DFT results

At the PET-OMat-S (machine-learned potential) level, BAlSb2 (#115) shows a second-order elastic constant C44 of 48.40 GPa, a VRH Poisson's ratio of 0.266, an empirically estimated Vickers hardness of 5.660 GPa, a speed of sound (longitudinal, polycrystalline) of 4.925 km s⁻¹, a vt (polycrystal) of 2.783 km s⁻¹ and a Debye temperature from elastic constants of 318.9 K. At the SevenNet-0 (machine-learned potential) level, CoNi4Si10 (#166) shows a second-order elastic constant C44 of 16.68 GPa. Experimentally, Ag (Fm-3m) has a C44 of 46.1 GPa (single crystal). At the PBE level, fcc metallic silver shows a second-order elastic constant C44 of 42.37 GPa. At the PET-OMat-S+D3(BJ) (machine-learned potential) level, YAlN2 (#156) shows a second-order elastic constant C44 of 23.01 GPa, a VRH Poisson's ratio of 0.373, a speed of sound (longitudinal, polycrystalline) of 6.554 km s⁻¹, a vt (polycrystal) of 2.947 km s⁻¹ and a Debye temperature from elastic constants of 409.9 K. According to SevenNet-l3i5 (machine-learned potential), Y2ScAlN4 (I4/mmm) has a second-order elastic constant C44 of 122.1 GPa. At the PET-OMat-S (machine-learned potential) level, CdMg3O4 (#156) shows a second-order elastic constant C44 of 38.95 GPa, a VRH Poisson's ratio of 0.333, a speed of sound (longitudinal, polycrystalline) of 6.396 km s⁻¹, a vt (polycrystal) of 3.204 km s⁻¹ and a Debye temperature from elastic constants of 450.8 K. Experiment gives Ir (Fm-3m) a C44 of 256 GPa (single crystal, 300 K), a Poisson's ratio of 0.26 (fcc, 293 K), a longitudinal speed of sound of 5380 m/s (fcc, 293 K), a transverse speed of sound of 3050 m/s (fcc) and a Debye temperature of 430 K (moderate-temperature value). At the PBE level, fcc Ir (Fm-3m) shows a second-order elastic constant C44 of 257.5 GPa, a VRH Poisson's ratio of 0.240, a speed of sound (longitudinal, polycrystalline) of 5.418 km s⁻¹, a vt (polycrystal) of 3.170 km s⁻¹ and a Debye temperature from elastic constants of 429.0 K. At the PET-OMat-S (machine-learned potential) level, TiPtSi4 (R-3m) shows a second-order elastic constant C44 of 61.66 GPa. According to MACE-MPA-0 (machine-learned potential), SnSiO3 (#148) has a second-order elastic constant C44 of 8.54 GPa and a VRH Poisson's ratio of 0.301. At the PET-OMat-S (machine-learned potential) level, AuNiPdSn (#156) shows a second-order elastic constant C44 of 24.70 GPa, a VRH Poisson's ratio of 0.420, a speed of sound (longitudinal, polycrystalline) of 3.347 km s⁻¹, a vt (polycrystal) of 1.240 km s⁻¹ and a Debye temperature from elastic constants of 158.1 K. According to SevenNet-l3i5 (machine-learned potential), YGa2AlN4 (P-42m) has a second-order elastic constant C44 of 72.81 GPa. At the PET-OMAD-S (machine-learned potential) level, Ge3Si3N8 (#146) shows a second-order elastic constant C44 of 101.7 GPa.